DFT results

Within r²SCAN, CaLaPd2Zn2 in P-3m1 is found to have a ⟨V_Bader⟩(Ca) of 14.2 Å3, a ⟨V_Bader⟩(La) of 22.6 Å3, a ⟨V_Bader⟩(Pd) of 27.4 Å3 and a ⟨V_Bader⟩(Zn) of 19.7 Å3.

B2CrZr in Amm2 was studied in r²SCAN, where its absolute value of the nuclear quadrupole coupling constant of chromium equals 7.65 MHz and its max. NQR freq. (Cr) equals 3.88 MHz.

Cl6RhTl in C2 was studied in r2SCAN+rVV10, where its effective hole mass for density of states calculations equals 5.0 m₀, its N_v at 300 K equals 2.8e+20 cm^-3 and its splitting of the top two valence bands equals 0.17 eV.

Within r²SCAN, AgPd15Sn4 in P4/mmm is found to have a ⟨V_Bader⟩(Pd) of 16.1 Å3, a ⟨V_Bader⟩(Ag) of 15.3 Å3 and a ⟨V_Bader⟩(Sn) of 15.4 Å3.

Within r²SCAN, TiMo2Cr in F-43m is found to have an average volume per atom of 14.9 Å^3/atom.

BaGa2RuZn in P4/mmm was studied in r²SCAN, where its ⟨V_Bader⟩(Ba) equals 27.2 Å3, its ⟨V_Bader⟩(Ru) equals 22.7 Å3, its ⟨V_Bader⟩(Zn) equals 20.4 Å3 and its ⟨V_Bader⟩(Ga) equals 22.0 Å3.

Within r²SCAN, CaF6Rh in R-3 is found to have a distance between the nearest rhodium and fluorine atoms of 1.91 Å and a distance between the nearest calcium and fluorine atoms of 2.26 Å.

Within r2SCAN+U, KVMoF6 in P312 is found to have a distance between the nearest molybdenum and fluorine atoms of 2.07 Å, a distance between the nearest vanadium and fluorine atoms of 2.09 Å and a distance between the nearest potassium and fluorine atoms of 2.64 Å.

BaHAsO4·H2O in Pbca was studied in r²SCAN, where its absolute value of the nuclear quadrupole coupling constant of arsenic equals 77.3 MHz and its max. NQR freq. (As) equals 38.7 MHz.

GaPdPt in Pnma was studied in r²SCAN, where its absorption cross section per unit volume of a small sphere in water from 400 to 700 nm equals 18 μm²/μm³ and its absorption cross section per unit volume of a small sphere in water from 700 to 1350 nm equals 4.6 μm²/μm³.

Ge3Ru2Sc3 in Cmcm was studied in r²SCAN, where its maximum ρλ over the transport axes equals 58.6 ×10⁻¹⁶ Ω m².

Within r²SCAN, MgO9P3 in Cc is found to have a distance to the convex hull of 100 meV per atom, a crystal binding energy relative to isolated atoms of 5.16 eV per atom and a density of 2.63 g/cc.